Relaxed structures from a DFT study of an ordered monolayer of the phosphonic acid C4H11O3P (R-PO(OH)2 → RPO3H* + H*, R = butyl, H* on a surface anion) on bare α-Al2O3(1-102)

They can include metastable forms, forms that only their symmetry keeps from distorting, and reference structures, such as a clean host or a free molecule. Many lattices were held, and may come from another functional. Learned potentials proposed many of the starting structures, and made any amorphous part.

A slab (12 Al, 4 C, 11 H, 21 O and 1 P atoms), relaxed in rev-vdW-DF2 with the first 10 atoms held:
49
Lattice="4.1846 -2.2544 0 2.4292 4.5089 0 0 0 36" pbc="T T F"
O 1.942 0.214 1
O 2.412 2.869 1
Al 1.066 1.7 1.405
Al 4.136 2.955 1.405
O 3.613 -1.349 1.92
O 4.373 1.151 1.92
Al 2.884 0.315 2.686
Al 6.163 1.457 2.686
O 1.775 1.754 3.135
O 3.791 3.577 3.135
O 3.472 -0.104 4.428
O 5.491 1.721 4.426
Al 5.286 -0.2 4.816
Al 4.411 3.179 4.82
O 1.23 0.344 5.544
O 2.913 2.349 5.545
Al 3.031 0.639 6.258
Al 2.17 4.02 6.257
O 2.84 -1.286 6.624
O 4.852 0.539 6.597
O 2.366 0.903 7.961
O 2.752 3.585 7.984
Al 1.276 2.362 8.289
Al 2.141 -1.012 8.36
O 3.987 -0.71 9.095
O 4.714 1.776 9.081
Al 3.22 0.865 9.846
Al 2.356 4.339 9.797
O 1.719 -0.23 10.118
O 2.162 2.389 10.109
H 1.495 2.232 10.816
O 6.045 2.359 11.532
O 3.971 0.881 11.561
H 1.579 -0.685 11.664
P 4.784 1.972 12.306
O 3.972 3.294 12.554
H 2.051 1.814 13.383
H 4.535 -0.703 13.743
C 5.156 1.36 13.954
C 1.242 2.112 14.072
H 6.031 1.939 14.292
H 4.309 1.654 14.597
H 2.706 -0.074 14.955
H 1.065 -0.369 15.531
C 1.625 1.738 15.508
C 1.955 0.257 15.687
H 2.495 2.345 15.815
H 4.99 -0.229 16.192
H 2.337 0.049 16.7

A slab (12 Al, 4 C, 11 H, 21 O and 1 P atoms), relaxed in rev-vdW-DF2 with the first 10 atoms held:
49
Lattice="4.1846 -2.2544 0 2.4292 4.5089 0 0 0 36" pbc="T T F"
O 1.942 0.214 1
O 2.412 2.869 1
Al 1.066 1.7 1.405
Al 4.136 2.955 1.405
O 3.613 -1.349 1.92
O 4.373 1.151 1.92
Al 2.884 0.315 2.686
Al 6.163 1.457 2.686
O 1.775 1.754 3.135
O 3.791 3.577 3.135
O 3.471 -0.105 4.429
O 5.491 1.722 4.425
Al 5.286 -0.199 4.816
Al 4.411 3.178 4.82
O 1.23 0.346 5.548
O 2.912 2.348 5.539
Al 3.032 0.641 6.259
Al 2.17 4.018 6.256
O 2.836 -1.29 6.625
O 4.851 0.544 6.598
O 2.385 0.921 7.963
O 2.75 3.571 7.979
Al 1.28 2.362 8.29
Al 2.146 -1.027 8.363
O 4.002 -0.726 9.058
O 4.73 1.758 9.138
Al 3.21 0.856 9.829
Al 2.38 4.338 9.8
O 1.737 -0.258 10.055
O 2.2 2.409 10.186
H 1.507 2.321 10.884
O 3.789 -2.023 11.583
O 3.881 0.523 11.569
H 1.376 -0.643 11.933
P 3.464 -0.742 12.357
O 1.931 -0.73 12.76
H 2.149 1.742 13.4
H 5.536 0.985 13.872
C 4.24 -0.745 13.98
C 1.431 2.169 14.12
H 4.299 -1.804 14.278
H 3.52 -0.258 14.66
H 4.056 2.237 15.049
C 1.951 1.972 15.549
H 1.981 0.89 15.764
C 3.33 2.573 15.805
H 3.299 3.671 15.757
H 5.404 0.143 16.263
H 3.71 2.297 16.801

A slab (12 Al, 4 C, 11 H, 21 O and 1 P atoms), relaxed in rev-vdW-DF2 with the first 10 atoms held:
49
Lattice="4.1846 -2.2544 0 2.4292 4.5089 0 0 0 36" pbc="T T F"
O 1.942 0.214 1
O 2.412 2.869 1
Al 1.066 1.7 1.405
Al 4.136 2.955 1.405
O 3.613 -1.349 1.92
O 4.373 1.151 1.92
Al 2.884 0.315 2.686
Al 6.163 1.457 2.686
O 1.775 1.754 3.135
O 3.791 3.577 3.135
O 3.471 -0.105 4.429
O 5.491 1.721 4.425
Al 5.286 -0.199 4.816
Al 4.411 3.178 4.82
O 1.23 0.346 5.548
O 2.912 2.348 5.539
Al 3.031 0.64 6.258
Al 2.171 4.018 6.257
O 2.835 -1.29 6.625
O 4.851 0.543 6.598
O 2.385 0.92 7.963
O 2.75 3.57 7.979
Al 1.28 2.363 8.289
Al 2.145 -1.028 8.363
O 4.001 -0.73 9.057
O 4.73 1.758 9.136
Al 3.208 0.857 9.82
Al 2.379 4.336 9.807
O 1.736 -0.257 10.059
O 2.198 2.409 10.183
H 1.495 2.322 10.871
O 3.899 0.52 11.54
O 3.787 -2.03 11.604
H 1.392 -0.596 11.975
P 3.488 -0.728 12.355
O 1.967 -0.681 12.789
H 1.255 1.698 13.625
C 4.376 -0.632 13.913
H 4.096 0.342 14.354
H 2.496 4.018 14.39
C 4.178 -1.779 14.917
H 4.444 2.684 15.059
H 0.847 0.497 15.617
C 5.314 2.783 15.73
H 2.793 -0.732 16.207
H 5.384 0.693 16.36
C 5.282 1.697 16.806
H 4.341 1.716 17.377
H 6.112 1.822 17.521

A slab (12 Al, 4 C, 11 H, 21 O and 1 P atoms), relaxed in rev-vdW-DF2 with the first 10 atoms held:
49
Lattice="4.1846 -2.2544 0 2.4292 4.5089 0 0 0 36" pbc="T T F"
O 1.942 0.214 1
O 2.412 2.869 1
Al 1.066 1.7 1.405
Al 4.136 2.955 1.405
O 3.613 -1.349 1.92
O 4.373 1.151 1.92
Al 2.884 0.315 2.686
Al 6.163 1.457 2.686
O 1.775 1.754 3.135
O 3.791 3.577 3.135
O 3.472 -0.104 4.428
O 5.491 1.721 4.426
Al 5.285 -0.199 4.816
Al 4.412 3.179 4.82
O 1.23 0.344 5.544
O 2.913 2.349 5.545
Al 3.03 0.639 6.26
Al 2.17 4.021 6.257
O 2.841 -1.286 6.624
O 4.851 0.539 6.597
O 2.364 0.903 7.964
O 2.752 3.585 7.985
Al 1.276 2.362 8.29
Al 2.142 -1.012 8.361
O 3.987 -0.709 9.093
O 4.714 1.776 9.083
Al 2.356 4.341 9.795
Al 3.221 0.862 9.853
O 1.718 -0.231 10.123
O 2.165 2.39 10.115
H 1.489 2.235 10.816
O 6.039 2.388 11.523
O 3.994 0.862 11.561
H 1.55 -0.704 11.667
P 4.791 1.969 12.299
O 3.939 3.263 12.551
H 1.585 2.654 13.753
C 5.226 1.346 13.923
H 0.319 0.4 14.086
H 4.288 1.094 14.451
C 6.091 2.329 14.721
H 3.07 -1.277 14.959
H 3.009 3.043 15.753
C 2.46 3.969 16.007
H 1.808 0.714 16.113
H 5.811 1.407 16.666
C 0.958 0.418 16.752
H 4.611 -0.915 17.042
H 1.368 -0.037 17.668

A slab (36 Al, 8 C, 22 H, 60 O and 2 P atoms), relaxed in rev-vdW-DF2 with the first 30 atoms held:
128
Lattice="-5.94 9.0178 0 -6.6137 -2.2544 0 0 0 36" pbc="T T F"
O -4.201 0.615 1
O -2.243 2.468 1
O -8.386 2.869 1
O -6.427 4.723 1
O -10.612 6.977 1
O -5.957 7.378 1
Al -5.548 -0.554 1.405
Al -2.478 0.701 1.405
Al -6.662 2.955 1.405
Al -3.119 3.955 1.405
Al -10.847 5.209 1.405
Al -7.303 6.209 1.405
O -7.185 -1.349 1.92
O -6.425 1.151 1.92
O -4.756 3.16 1.92
O -8.941 5.415 1.92
O -3.996 5.66 1.92
O -8.181 7.914 1.92
Al -7.914 0.315 2.686
Al -4.635 1.457 2.686
Al -8.82 3.712 2.686
Al -5.485 4.824 2.686
Al -9.669 7.078 2.686
Al -6.391 8.221 2.686
O -4.839 -0.501 3.135
O -2.823 1.323 3.135
O -9.023 1.754 3.135
O -7.008 3.577 3.135
O -11.192 5.831 3.135
O -6.594 6.263 3.135
O -7.318 -0.105 4.426
O -5.311 1.723 4.429
O -9.495 3.978 4.425
O -4.9 4.409 4.427
O -9.083 6.658 4.434
O -7.063 8.479 4.428
Al -5.504 -0.215 4.823
Al -2.202 0.912 4.818
Al -6.391 3.192 4.819
Al -3.088 4.315 4.814
Al -10.571 5.435 4.821
Al -7.269 6.574 4.818
O -3.701 0.08 5.538
O -7.886 2.359 5.533
O -2.952 2.599 5.522
O -7.142 4.863 5.54
O -5.456 6.866 5.554
O -11.321 7.099 5.56
Al -7.755 0.647 6.22
Al -4.462 1.777 6.217
Al -8.622 4.023 6.258
Al -5.348 5.155 6.263
Al -9.522 7.395 6.279
Al -6.184 8.514 6.295
O -5.943 0.532 6.612
O -1.337 0.964 6.61
O -5.539 3.234 6.628
O -3.528 5.061 6.596
O -9.707 5.474 6.636
O -7.699 7.304 6.627
O -8.441 0.952 7.898
O -3.841 1.345 7.883
O -4.257 -1.392 8
O -8.066 3.603 7.99
O -6 5.433 7.957
O -5.599 8.101 8.045
Al -5.306 0.084 8.335
Al -2.047 1.208 8.306
Al -9.548 2.422 8.292
Al -7.103 6.857 8.342
Al -6.246 3.549 8.379
Al -10.376 5.731 8.375
O -6.832 -0.699 9.068
O -1.891 -0.478 9.079
O -6.103 1.81 9.107
O -4.365 3.779 9.117
O -10.269 4.033 9.152
O -8.603 6.071 9.185
Al -7.651 0.896 9.59
Al -4.202 1.989 9.622
Al -8.395 4.347 9.93
Al -5.139 5.344 9.94
Al -9.365 7.792 9.91
Al -6.113 8.895 9.861
O -4.46 0.236 10.033
O -2.456 2.061 10.026
O -6.618 4.284 10.089
O -8.577 2.376 10.157
O -10.889 6.582 10.231
O -6.199 6.912 10.186
H -9.288 2.204 10.824
H -6.868 6.69 10.876
H -10.827 6.142 11.143
O -0.758 0.288 11.551
O -4.292 5.228 11.578
O -8.654 7.676 11.598
O -8.907 4.554 11.654
H -6.148 1.936 11.834
H -3.619 1.814 12.208
P -1.729 -0.511 12.447
H -4.989 -0.306 12.427
P -10.183 4.108 12.397
H -7.211 0.727 12.623
O -11.076 5.329 12.619
C -6.319 1.364 12.766
C -5.102 0.52 13.145
H -5.812 7.52 13.092
C -3.815 1.349 13.192
O -6.842 7.527 13.347
H -6.559 2.116 13.537
C -2.576 0.556 13.634
H -9.03 2.518 13.732
H -3.953 2.187 13.899
H -1.781 1.23 14.001
C -9.734 3.339 13.961
H -5.267 0.058 14.137
H -4.915 4.39 14.057
H -2.83 -0.109 14.478
H -9.178 4.089 14.55
C -4.343 5.063 14.72
H -5.022 5.9 14.964
H -3.243 3.52 15.764
H -5.694 2.986 16.039
C -3.97 4.319 16.004
C -5.191 3.715 16.696
H -3.449 5.01 16.691
H -5.927 4.495 16.949
H -4.916 3.195 17.627

A slab (36 Al, 8 C, 22 H, 60 O and 2 P atoms), relaxed in rev-vdW-DF2 with the first 30 atoms held:
128
Lattice="12.5537 -6.7633 0 2.4292 4.5089 0 0 0 36" pbc="T T F"
O 10.311 -4.295 1
O 6.126 -2.041 1
O 10.781 -1.64 1
O 1.942 0.214 1
O 6.597 0.615 1
O 2.412 2.869 1
Al 9.435 -2.809 1.405
Al 12.505 -1.554 1.405
Al 5.251 -0.554 1.405
Al 8.32 0.701 1.405
Al 1.066 1.7 1.405
Al 4.136 2.955 1.405
O 11.982 -5.858 1.92
O 7.798 -3.603 1.92
O 12.742 -3.358 1.92
O 3.613 -1.349 1.92
O 8.558 -1.104 1.92
O 4.373 1.151 1.92
Al 11.253 -4.194 2.686
Al 14.532 -3.052 2.686
Al 7.069 -1.94 2.686
Al 10.348 -0.797 2.686
Al 2.884 0.315 2.686
Al 6.163 1.457 2.686
O 10.144 -2.755 3.135
O 12.16 -0.932 3.135
O 5.96 -0.501 3.135
O 7.975 1.322 3.135
O 1.775 1.754 3.135
O 3.791 3.577 3.135
O 11.847 -4.609 4.423
O 13.86 -2.795 4.426
O 7.66 -2.361 4.432
O 9.671 -0.533 4.434
O 3.472 -0.104 4.426
O 5.487 1.72 4.427
Al 9.474 -2.46 4.82
Al 12.79 -1.334 4.814
Al 5.278 -0.196 4.822
Al 8.583 0.931 4.821
Al 1.106 2.05 4.821
Al 4.413 3.183 4.819
O 9.605 -4.164 5.538
O 11.284 -2.161 5.54
O 5.411 -1.909 5.535
O 7.092 0.094 5.535
O 1.234 0.342 5.54
O 2.914 2.344 5.544
Al 11.417 -3.864 6.247
Al 7.217 -1.612 6.243
Al 10.528 -0.483 6.235
Al 3.025 0.644 6.274
Al 6.346 1.765 6.256
Al 2.183 3.999 6.267
O 11.228 -5.798 6.583
O 13.224 -3.975 6.629
O 7.013 -3.535 6.634
O 9.04 -1.722 6.628
O 2.84 -1.283 6.615
O 4.838 0.555 6.625
O 6.534 -1.307 7.923
O 11.166 -0.894 7.918
O 10.726 -3.638 7.977
O 2.35 0.887 7.991
O 6.913 1.362 7.959
O 2.769 3.617 7.967
Al 10.576 -5.534 8.27
Al 9.654 -2.193 8.342
Al 2.165 -1.012 8.335
Al 6.257 -3.252 8.354
Al 5.436 0.182 8.371
Al 1.275 2.349 8.383
O 12.284 -5.229 9.144
O 8.159 -2.992 9.124
O 13.045 -2.691 9.068
O 3.957 -0.668 9.14
O 8.874 -0.467 9.095
O 4.733 1.825 9.178
Al 7.292 -1.308 9.627
Al 10.685 -0.269 9.606
Al 14.801 -2.493 9.845
Al 11.559 -3.499 9.868
Al 3.187 1.001 9.874
Al 6.581 2.092 9.947
O 5.954 -2.456 10.063
O 10.522 -2.022 10.055
O 2.135 2.434 10.074
O 10.015 -4.689 10.204
O 1.659 -0.248 10.155
O 6.432 0.199 10.152
H 10.299 -5.349 10.88
H 1.923 -0.891 10.855
H 6.044 -0.11 11.405
O 12.141 -3.681 11.592
O 14.157 -2.116 11.56
O 3.611 -1.779 11.61
O 3.563 0.754 11.692
H 2.185 1.924 12.333
P 13.332 -3.135 12.379
P 4.144 -0.529 12.364
O 5.69 -0.442 12.405
H 11.116 -1.34 12.67
H 10.142 -4.84 12.882
O 1.667 2.468 12.989
H 7.274 -3.797 13.327
C 11.892 -1.034 13.398
H 8.771 -2.858 13.536
H 4.254 2.734 13.698
C 12.7 -2.269 13.824
C 8.07 -3.54 14.048
C 3.638 -0.651 14.08
H 1.543 -0.067 14.07
C 2.158 -0.944 14.343
H 12.08 -2.981 14.397
H 13.555 -1.983 14.457
H 4.266 -1.465 14.488
C 11.222 -0.283 14.549
H 3.962 0.28 14.579
H 7.599 -2.98 14.87
H 10.51 -0.951 15.067
H 9.558 -4.511 15.298
H 2.435 2.208 15.522
C 4.363 3.197 15.814
H 4.951 2.288 16.041
H 2.314 3.893 16.066
C 2.897 2.964 16.177
H 2.351 -0.514 16.456
H 2.792 2.63 17.22

A slab (36 Al, 8 C, 22 H, 60 O and 2 P atoms), relaxed in rev-vdW-DF2 with the first 30 atoms held:
128
Lattice="-5.94 9.0178 0 -6.6137 -2.2544 0 0 0 36" pbc="T T F"
O -4.201 0.615 1
O -2.243 2.468 1
O -8.386 2.869 1
O -6.427 4.723 1
O -10.612 6.977 1
O -5.957 7.378 1
Al -5.548 -0.554 1.405
Al -2.478 0.701 1.405
Al -6.662 2.955 1.405
Al -3.119 3.955 1.405
Al -10.847 5.209 1.405
Al -7.303 6.209 1.405
O -7.185 -1.349 1.92
O -6.425 1.151 1.92
O -4.756 3.16 1.92
O -8.941 5.415 1.92
O -3.996 5.66 1.92
O -8.181 7.914 1.92
Al -7.914 0.315 2.686
Al -4.635 1.457 2.686
Al -8.82 3.712 2.686
Al -5.485 4.824 2.686
Al -9.669 7.078 2.686
Al -6.391 8.221 2.686
O -4.839 -0.501 3.135
O -2.823 1.323 3.135
O -9.023 1.754 3.135
O -7.008 3.577 3.135
O -11.192 5.831 3.135
O -6.594 6.263 3.135
O -7.322 -0.103 4.43
O -5.312 1.719 4.427
O -9.493 3.969 4.427
O -4.899 4.406 4.429
O -9.077 6.66 4.426
O -7.064 8.487 4.432
Al -5.508 -0.203 4.824
Al -2.207 0.931 4.821
Al -6.388 3.181 4.816
Al -3.086 4.31 4.815
Al -10.566 5.432 4.817
Al -7.268 6.562 4.819
O -3.7 0.09 5.533
O -7.887 2.353 5.545
O -2.956 2.605 5.532
O -7.139 4.854 5.548
O -5.457 6.856 5.54
O -11.315 7.106 5.541
Al -7.751 0.637 6.244
Al -4.453 1.762 6.245
Al -6.205 8.536 6.243
Al -8.617 4.004 6.269
Al -5.348 5.153 6.259
Al -9.517 7.418 6.262
O -5.944 0.537 6.629
O -1.353 0.978 6.627
O -5.535 3.226 6.611
O -3.531 5.063 6.621
O -9.695 5.471 6.601
O -7.697 7.301 6.624
O -8.443 0.95 7.926
O -3.872 1.369 7.921
O -5.563 8.118 7.92
O -4.244 -1.366 7.989
O -8.054 3.593 8.012
O -6.02 5.39 7.983
Al -2.115 1.254 8.344
Al -9.574 2.376 8.328
Al -6.192 3.477 8.332
Al -10.354 5.763 8.29
Al -7.111 6.833 8.349
Al -5.27 0.149 8.394
O -6.8 -0.72 9.125
O -1.895 -0.447 9.07
O -4.412 3.818 9.136
O -8.619 6.05 9.106
O -6.111 1.801 9.154
O -10.266 4.065 9.152
Al -7.66 0.909 9.627
Al -6.06 8.765 9.607
Al -8.516 4.331 9.862
Al -5.191 5.507 9.866
Al -9.33 7.792 9.886
Al -4.227 2.028 9.997
O -4.427 0.205 10.087
O -2.421 2.054 10.057
O -6.68 4.254 10.124
O -6.209 6.983 10.053
O -8.557 2.433 10.212
O -10.905 6.547 10.173
H -6.395 3.602 10.815
H -10.703 5.852 10.84
H -8.96 2.167 11.192
O -4.859 2.712 11.589
O -8.918 4.935 11.573
O -8.72 7.476 11.579
O -4.841 5.247 11.678
H -0.711 0.161 12.023
H -5.074 -0.921 12.402
P -4.286 3.939 12.378
O -2.771 3.994 12.436
H -6.28 5.897 12.355
P -8.517 6.191 12.385
H -7.538 -0.418 12.603
H -11.307 5.533 12.834
C -7.13 -1.405 12.871
O -7.056 6.097 12.967
C -5.648 -1.357 13.235
H -7.057 3.534 13.378
C -11.043 6.276 13.61
H -1.13 0.45 13.697
H -6.22 2.067 13.878
C -9.526 6.223 13.874
C -4.994 3.845 14.035
H -5.501 -0.673 14.093
C -6.351 3.135 14.127
H -5.066 4.88 14.417
H -9.258 5.312 14.435
H -11.564 5.923 14.518
H -9.196 7.088 14.475
H -4.246 3.327 14.659
H -9.025 2.929 14.892
H -8.194 1.476 15.453
C -6.97 3.279 15.518
C -8.31 2.556 15.642
H -7.1 4.355 15.74
H -6.261 2.895 16.275
H -8.75 2.685 16.642
